Computed values

the intermediate in the aqueous cleavage of the Ga-P bond of Ga(OH)2(H2O)-PH2 (a cluster model of GaP) by acid hydrolysis with H3O⁺ (4 further explicit waters, etchant at 1 mol/L, hydrolysis; at this point: with the bond whole and no new group other than water on the metal) was studied in ωB97M-V/SMD//B3LYP-D4, where its Ga-P Wiberg bond order (bond to the leaving group) equals 0.71, its intrinsic atomic orbital charge on the central Ga equals 1.24 e and its intrinsic atomic orbital charge on the leaving P equals 0.33 e.